1. stannite-type HgCu2GeS4: a learned potential, on slabs that it relaxed and DFT didn't area-weighted surface energy of the Wulff shape (MLIP-relaxed slabs, no DFT relaxation) 0.56 J m-2, fractional contribution of the dominant facet family to the Wulff surface area, using MLFF-relaxed rather than DFT-relaxed slabs 57 %, Wulff shape flatness (MLIP-relaxed slabs, no DFT relaxation) 1.35, elongation of the Wulff polyhedron based on surface slabs relaxed by a machine-learned force field instead of DFT 1, ECS sphericity from MLFF-relaxed slabs without DFT relaxation 0.90
2. zirconium molybdenum phosphide ZrMoP (P-62m): a learned potential, on slabs that it relaxed and DFT didn't area-weighted surface energy of the Wulff shape (MLIP-relaxed slabs, no DFT relaxation) 2.69 J m-2, fractional contribution of the dominant facet family to the Wulff surface area, using MLFF-relaxed rather than DFT-relaxed slabs 45.9 %, Wulff shape flatness (MLIP-relaxed slabs, no DFT relaxation) 1.02, elongation of the Wulff polyhedron based on surface slabs relaxed by a machine-learned force field instead of DFT 1, ECS sphericity from MLFF-relaxed slabs without DFT relaxation 0.97
3. AlSrSiN3 (P21): a learned potential, on slabs that it relaxed and DFT didn't area-weighted surface energy of the Wulff shape (MLIP-relaxed slabs, no DFT relaxation) 1.90 J m-2, fractional contribution of the dominant facet family to the Wulff surface area, using MLFF-relaxed rather than DFT-relaxed slabs 25 %, Wulff shape flatness (MLIP-relaxed slabs, no DFT relaxation) 1.447, elongation of the Wulff polyhedron based on surface slabs relaxed by a machine-learned force field instead of DFT 1.04, ECS sphericity from MLFF-relaxed slabs without DFT relaxation 0.91
4. NiFeO5P (Pnma): a learned potential, on slabs that it relaxed and DFT didn't area-weighted surface energy of the Wulff shape (MLIP-relaxed slabs, no DFT relaxation) 1.26 J m-2, fractional contribution of the dominant facet family to the Wulff surface area, using MLFF-relaxed rather than DFT-relaxed slabs 23 %, Wulff shape flatness (MLIP-relaxed slabs, no DFT relaxation) 1.44, elongation of the Wulff polyhedron based on surface slabs relaxed by a machine-learned force field instead of DFT 1.04, ECS sphericity from MLFF-relaxed slabs without DFT relaxation 0.90
5. intermetallic FeNiPt2 (P4/mmm): a learned potential, on slabs that it relaxed and DFT didn't area-weighted surface energy of the Wulff shape (MLIP-relaxed slabs, no DFT relaxation) 2.44 J m-2, fractional contribution of the dominant facet family to the Wulff surface area, using MLFF-relaxed rather than DFT-relaxed slabs 56.2 %, Wulff shape flatness (MLIP-relaxed slabs, no DFT relaxation) 1.03, elongation of the Wulff polyhedron based on surface slabs relaxed by a machine-learned force field instead of DFT 1, ECS sphericity from MLFF-relaxed slabs without DFT relaxation 0.94
6. FeNi15Sb4 (P21/m): a learned potential, on slabs that it relaxed and DFT didn't area-weighted surface energy of the Wulff shape (MLIP-relaxed slabs, no DFT relaxation) 1.78 J m-2, fractional contribution of the dominant facet family to the Wulff surface area, using MLFF-relaxed rather than DFT-relaxed slabs 24 %, Wulff shape flatness (MLIP-relaxed slabs, no DFT relaxation) 1.02, elongation of the Wulff polyhedron based on surface slabs relaxed by a machine-learned force field instead of DFT 1.06, ECS sphericity from MLFF-relaxed slabs without DFT relaxation 0.93
7. hexagonal InGdO3, face: (1 1 10): a learned potential, on slabs that it relaxed and DFT didn't area-weighted surface energy of the Wulff shape (MLIP-relaxed slabs, no DFT relaxation) 1.33 J m-2, fractional contribution of the dominant facet family to the Wulff surface area, using MLFF-relaxed rather than DFT-relaxed slabs 66 %, Wulff shape flatness (MLIP-relaxed slabs, no DFT relaxation) 1, elongation of the Wulff polyhedron based on surface slabs relaxed by a machine-learned force field instead of DFT 1.6, ECS sphericity from MLFF-relaxed slabs without DFT relaxation 0.89, contribution of {1 1 10} faces to the surface area of the equilibrium morphology (slabs optimised with a machine-learning force field, not DFT) 1 %
8. Sc5Ge4 (Pnma): a learned potential, on slabs that it relaxed and DFT didn't area-weighted surface energy of the Wulff shape (MLIP-relaxed slabs, no DFT relaxation) 1.50 J m-2, fractional contribution of the dominant facet family to the Wulff surface area, using MLFF-relaxed rather than DFT-relaxed slabs 21 %, Wulff shape flatness (MLIP-relaxed slabs, no DFT relaxation) 1.042, elongation of the Wulff polyhedron based on surface slabs relaxed by a machine-learned force field instead of DFT 1.01, ECS sphericity from MLFF-relaxed slabs without DFT relaxation 0.97
9. InSiS3 (P1): a learned potential, on slabs that it relaxed and DFT didn't area-weighted surface energy of the Wulff shape (MLIP-relaxed slabs, no DFT relaxation) 0.62 J m-2, fractional contribution of the dominant facet family to the Wulff surface area, using MLFF-relaxed rather than DFT-relaxed slabs 19 %, Wulff shape flatness (MLIP-relaxed slabs, no DFT relaxation) 1.09, elongation of the Wulff polyhedron based on surface slabs relaxed by a machine-learned force field instead of DFT 1.07, ECS sphericity from MLFF-relaxed slabs without DFT relaxation 0.945
10. Ti2Na2Sb2O (I4/mmm): a learned potential, on slabs that it relaxed and DFT didn't area-weighted surface energy of the Wulff shape (MLIP-relaxed slabs, no DFT relaxation) 0.557 J m-2, fractional contribution of the dominant facet family to the Wulff surface area, using MLFF-relaxed rather than DFT-relaxed slabs 55 %, Wulff shape flatness (MLIP-relaxed slabs, no DFT relaxation) 2.71, elongation of the Wulff polyhedron based on surface slabs relaxed by a machine-learned force field instead of DFT 1, ECS sphericity from MLFF-relaxed slabs without DFT relaxation 0.79
11. titanium bismuth telluride Ti3BiTe (P21/m): a learned potential, on slabs that it relaxed and DFT didn't area-weighted surface energy of the Wulff shape (MLIP-relaxed slabs, no DFT relaxation) 1.02 J m-2, fractional contribution of the dominant facet family to the Wulff surface area, using MLFF-relaxed rather than DFT-relaxed slabs 32 %, Wulff shape flatness (MLIP-relaxed slabs, no DFT relaxation) 1.314, elongation of the Wulff polyhedron based on surface slabs relaxed by a machine-learned force field instead of DFT 1.15, ECS sphericity from MLFF-relaxed slabs without DFT relaxation 0.91
12. mercury manganese indium telluride Hg4MnIn2Te8 (I-4m2): a learned potential, on slabs that it relaxed and DFT didn't area-weighted surface energy of the Wulff shape (MLIP-relaxed slabs, no DFT relaxation) 0.34 J m-2, fractional contribution of the dominant facet family to the Wulff surface area, using MLFF-relaxed rather than DFT-relaxed slabs 45 %, Wulff shape flatness (MLIP-relaxed slabs, no DFT relaxation) 1.07, elongation of the Wulff polyhedron based on surface slabs relaxed by a machine-learned force field instead of DFT 1, ECS sphericity from MLFF-relaxed slabs without DFT relaxation 0.92
13. MgCu2SiTe4 (I-42m), face: (1 0 1): a learned potential, on slabs that it relaxed and DFT didn't area-weighted surface energy of the Wulff shape (MLIP-relaxed slabs, no DFT relaxation) 0.51 J m-2, fractional contribution of the dominant facet family to the Wulff surface area, using MLFF-relaxed rather than DFT-relaxed slabs 29 %, Wulff shape flatness (MLIP-relaxed slabs, no DFT relaxation) 1.355, elongation of the Wulff polyhedron based on surface slabs relaxed by a machine-learned force field instead of DFT 1, ECS sphericity from MLFF-relaxed slabs without DFT relaxation 0.94, Wulff area fraction of {101} from slabs relaxed with a machine-learned potential and not with DFT 29 %
14. titanium boride TiB (Cmcm): a learned potential, on slabs that it relaxed and DFT didn't area-weighted surface energy of the Wulff shape (MLIP-relaxed slabs, no DFT relaxation) 3.04 J m-2, fractional contribution of the dominant facet family to the Wulff surface area, using MLFF-relaxed rather than DFT-relaxed slabs 45.5 %, Wulff shape flatness (MLIP-relaxed slabs, no DFT relaxation) 1.22, elongation of the Wulff polyhedron based on surface slabs relaxed by a machine-learned force field instead of DFT 1.01, ECS sphericity from MLFF-relaxed slabs without DFT relaxation 0.92
15. potassium sodium gallium arsenide K2NaGaAs2 (Ibam): a learned potential, on slabs that it relaxed and DFT didn't area-weighted surface energy of the Wulff shape (MLIP-relaxed slabs, no DFT relaxation) 0.36 J m-2, fractional contribution of the dominant facet family to the Wulff surface area, using MLFF-relaxed rather than DFT-relaxed slabs 51 %, Wulff shape flatness (MLIP-relaxed slabs, no DFT relaxation) 1.793, elongation of the Wulff polyhedron based on surface slabs relaxed by a machine-learned force field instead of DFT 1.05, ECS sphericity from MLFF-relaxed slabs without DFT relaxation 0.87
16. intermetallic Ti3Pb (P63/mmc): a learned potential, on slabs that it relaxed and DFT didn't area-weighted surface energy of the Wulff shape (MLIP-relaxed slabs, no DFT relaxation) 1.72 J m-2, fractional contribution of the dominant facet family to the Wulff surface area, using MLFF-relaxed rather than DFT-relaxed slabs 32.9 %, Wulff shape flatness (MLIP-relaxed slabs, no DFT relaxation) 1, elongation of the Wulff polyhedron based on surface slabs relaxed by a machine-learned force field instead of DFT 1.11, ECS sphericity from MLFF-relaxed slabs without DFT relaxation 0.94
17. AsSe2 (C2): a learned potential, on slabs that it relaxed and DFT didn't area-weighted surface energy of the Wulff shape (MLIP-relaxed slabs, no DFT relaxation) 0.34 J m-2, fractional contribution of the dominant facet family to the Wulff surface area, using MLFF-relaxed rather than DFT-relaxed slabs 53 %, Wulff shape flatness (MLIP-relaxed slabs, no DFT relaxation) 2.38, elongation of the Wulff polyhedron based on surface slabs relaxed by a machine-learned force field instead of DFT 1.08, ECS sphericity from MLFF-relaxed slabs without DFT relaxation 0.79